Compound, Space group, Theory, Theoretical band-gap energy [eV]
Na2MnBr2Cl2, Cmmm, HSE06 hybrid DFT, 4.58
thortveitite-type Mn2P2O7, C2/m, GW (G₀W₀@r2SCAN), 6.30